Simulation summary

Q: What does PBEsol, at 300 K with vibrations give for Mo3NiPt2 (space group Pmma)?
A: The finite-temperature volume V at room temperature (DFT-PBEsol, vibrations included) is 14.34 Å3/atom.